Q: What does HSE06 give for As11Ga23Ge2P12 in P3m1 (spin polarization neglected)?
A: The computed Eg is 0.3 eV.

Task: estimate the r2SCAN result for AlCoW8 in Cmmm.
Answer: bulk modulus B 276 GPa

Task: estimate the r2SCAN result for Cd2O4Si in Pnma.
Answer: theoretical density 5.75 g cm⁻³, energy above the convex hull of competing phases -10 meV/atom and crystal binding energy relative to isolated atoms 4.67 eV per atom

Task: estimate the r2SCAN result for CsCuHfSSe2 in Cmcm.
Answer: volume per atom 26 A^3/atom

Task: estimate the r2SCAN+U result for the (0001) surface of Fe8Sb2O15 in R32.
Answer: γ_surf 0.0 J m-2

Task: estimate the r2SCAN result for CuMnO4V in Cmcm.
Answer: total magnetic moment per atom 0.0 μB/atom

Q: What does the study of a defect (r2SCAN, against HSE06's band edges) give for As on Se's site in Cu3TaTe2Se2 in Cmm2?
A: The E_f(defect) at EF = (EV + EC)/2 for the most favorable chemical potentials is 0.45 eV.

Q: What does r2SCAN give for BiC2Hf3Zn in P2/m?
A: The volume per atom is 17 A^3/atom.

Q: What does r2SCAN+U+rVV10 give for CsMoO7Tc(130) surface in Cmc2_1?
A: The γ_surf is 0.4 J m-2.

Task: estimate the r2SCANh result for a neutral vacant oxygen site (Va(O)) in K2Li3MnO4 in I4_1/acd (μ_O at the O-rich limit).
Answer: formation energy E_f 4.9 eV

Q: What does r2SCAN give for Ba15O19Ru3 in Pmmm (remark: the magnetic order is undecided)?
A: The maximum local magnetic moment is 1.34 Bohr magnetons, the magnetization is 0.10 T, the abs(P(EF)) is 100 % and the energy gain of the FM state over the most stable alternative spin configuration is 0.7 meV per magnetic atom.

Task: estimate the r2SCAN result for Ba2O6SbSm in Fm-3m.
Answer: theoretical density 6.86 g cm⁻³ and energy above the convex hull of competing phases -90 meV/atom
In the lab, it shows a density of 6.901 g/cm³.

Task: estimate the r2SCAN result for Au6Mg2Pd17Ti3 in P4/mmm.
Answer: volume per atom 15 A^3/atom

Task: estimate the r2SCAN+U result for MnNi7O8 in Fm-3m.
Answer: volume per atom 9 A^3/atom

Q: What does r2SCAN give for SnSi9 in Cc?
A: The theoretical density is 2.89 g cm⁻³, the energy above the convex hull of competing phases is 49 meV/atom and the crystal binding energy relative to isolated atoms is 4.48 eV per atom.

Q: What does r2SCAN, against HSE06's band edges give for interstitial H in AlNbO3 in P-6m2?
A: The EC − ED is 0.95 eV, the depth of the deepest CTL from the closest band edge is 0.94 eV, the acceptor ionization energy is 0.94 eV and the H⁺ interstitial formation energy at the valence band edge is 1.39 eV.